monoclinic Zr₂Ti₂CrN₅ in Cm, monoclinic (uud spin arrangement) was studied in r²SCAN, where its calculated band gap E_g equals 0.00 eV.
tetragonal CuBeSe₂ in I4̄2d, tetragonal (-0.5% uniaxial deformation along [110]) was studied in r²SCAN, where its calculated band gap E_g equals 0.00 eV.
orthorhombic ordered Cd₀.₇₅Zn₀.₂₅S₀.₅Te₀.₅ in Pmm2, orthorhombic was studied in LMBJ, where its calculated band gap E_g equals 1.78 eV.
Within PBEsol+DMFT, orthorhombic MnPb₄ in Fmmm, orthorhombic (biaxially strained by -2% in the (001) plane) (remark: not the ground state) is found to have a calculated band gap E_g of 0.00 eV.
pseudobrookite-type Al₂TiO₅ (+1% uniaxial deformation along [001]) was studied in HSE, where its calculated band gap E_g equals 4.74 eV.
Within r²SCAN, hexagonal Zr₄GaSiC₂ in P6̄m2, hexagonal (biaxially strained by -1.2% in the (101̄0) plane) is found to have a calculated band gap E_g of 0.00 eV.
Within HSE, monoclinic Al₂Ga₃N₃As₂ in C2, monoclinic (biaxially strained by -1.5% in the (001) plane) is found to have a calculated band gap E_g of 1.80 eV.
Within GGA-PBEsol, monoclinic Sr₄NbSb₃O₁₄ in Cm, monoclinic (biaxially strained by -2% in the (001) plane) is found to have a calculated band gap E_g of 1.09 eV.
Within AM05+U, FrCrSe2 in R-3m is found to have a calculated band gap E_g of 0.63 eV.
InBN2 in P3m1 was studied in MGGAC, where its calculated band gap E_g equals 1.22 eV.
Within HSE, orthorhombic ordered Cs₀.₅K₀.₅NbO₃ in Amm2, orthorhombic is found to have a calculated band gap E_g of 4.44 eV.
Within r²SCAN, Co4Ag3Al in Cm (no spin) is found to have a calculated band gap E_g of 0.00 eV.
BaSrAl4O8 in P1 was studied in HSE, where its calculated band gap E_g equals 5.92 eV.
orthorhombic FePtNi₂Si₅ in Imm2, orthorhombic was studied in N12, where its calculated band gap E_g equals 0.00 eV.
Within HISS, 15R-ZnS is found to have a calculated band gap E_g of 3.96 eV. In the lab, ZnS (zincblende, F-43m) shows a band gap of 3.7 eV (300 K).
Within HSE, cubic perovskite BaSiO₃ (remark: doubtful: two programs disagree under PBEsol) is found to have a calculated band gap E_g of 3.30 eV.